formula	symmetry	case	functional	remark	computed Eg^opt [eV]	experimental value
rhombohedral Ag1 O3 Ta1	R3c	on the r2SCAN structure	G0W0 and the Bethe-Salpeter equation, for the lowest exciton, which may be dark or indirect	estimated for the indirect exciton, with the direct one at 3.53 eV	3.41	-
orthorhombic Li2 O3 Si1	Cmc21	on the r2SCAN structure	G0W0 and the Bethe-Salpeter equation, for the lowest exciton, which may be dark or indirect	estimated for the indirect exciton, with the direct one at 8.12 eV	7.77	-
Bi3O4Cl	C2/c	on the r2SCAN structure	r2SCAN with independent particles and HSE06's gap, where absorption reaches 1 per μm	-	3.73	optical gap 2.79 eV (powder, indirect)
tetragonal Na1 O10 Te4 Y1	P42/nbc	on the r2SCAN structure	r2SCAN with independent particles and HSE06's gap, where absorption reaches 1 per μm	-	4.54	-